DFT results

Task: estimate the r2SCAN+SOC result for BaAgAuGa$_{2}$ in Imm2.
Answer: average volume per atom 23 A^3/atom

Task: estimate the SCAN+rVV10 result for double perovskite Ba$_{2}$ScNbO$_{6}$ (at 4 GPa).
Answer: calculated energy gap 3.3 eV

Q: What does r2SCAN+D3(BJ) give for dolomite-type SrMgC$_{2}$O$_{6}$ (-1% biaxial strain in the (0001) plane)?
A: The calculated minimum direct band gap is 5.964 eV.

Q: What does MACE-MPA-0 (machine-learned potential) give for BaRuP in P4/nmm (remark: without LO-TO splitting)?
A: The highest optical phonon frequency at Γ is 319 cm^-1.

Task: estimate the MS-B86bl result for Lu$_{2}$NiZn in Amm2.
Answer: average volume per atom 20 A^3/atom

Q: What does r²SCAN give for RbSc$_{2}$Cl$_{7}$ in Cmmm (-1.5% biaxial strain in the (001) plane)?
A: The lowest ω$_{opt}$(Γ) (< 0 if imaginary) is 38.38 cm^-1, the direction-averaged optical dielectric constant is 3.489 and the static refractive index n(0) averaged over directions is 1.868.

Task: estimate the GGA-PBEsol result for Cu3UO4 in I4/mmm.
Answer: crystallographic density D$_{x}$ 9.366 g cm⁻³, mean NN distance 2.076 Å, lattice parameter a 4.581 Å, lattice parameter c 8.323 Å and average Cu-site bond length (6 nearest neighbors) 2.219 Å

Q: What does GGA-PBEsol give for NiCuIn$_{4}$ in P4/mmm (on the lattice of NiAuIn4) (remark: without LO-TO splitting)?
A: The highest optical phonon frequency at Γ is 168 cm^-1.

Task: estimate the HISS result for fcc Pd (+1.5% biaxial strain in the (111) plane).
Answer: electronic density of states near the Fermi level (within about 0.2 eV) 1.325 states/eV per atom and average electron speed at the Fermi level 4.100 10⁵ m/s

Task: estimate the PET-OMat-S (machine-learned potential) result for Cd$_{2}$Be$_{2}$S$_{3}$Se in Pmm2.
Answer: shear modulus (VRH average) 30.29 GPa, VRH Young's modulus 78.82 GPa, Hill-averaged Poisson ratio 0.301, speed of sound (longitudinal, polycrystalline) 5.009 km/s, isotropic aggregate V$_{S}$ 2.671 km/s and Debye temperature from elastic constants 324.9 K

Task: estimate the PET-OMat-S (machine-learned potential) result for CaSi$_{3}$Ge in Fmm2.
Answer: lowest ω$_{opt}$(Γ) (< 0 if imaginary) 72.70 cm^-1

Q: What does MS2 give for TlLaF$_{4}$ in P4/mmm (remark: doubtful: it includes the strain energy of another functional's geometry)?
A: The E$_{form}$ is -3.2 eV atom⁻¹.